First-principles data

Formula, Symmetry, Case, Theory, Theoretical minimum direct band gap [eV], measured
trigonal Ga1 N3 Sc1 Y1, No. 156, -, HSE06, 2.873, -
cubic BaTiO₃, No. 221, "biaxial ε_∥ = -1.2%, (001) plane", GW (G0W0@LDA), 3.272, "unstrained BaTiO3 (Pm-3m): band gap 3.41 eV (thermal gap from high-temperature equilibrium conductivity (above 600 C), conductivity minimum vs PO2)"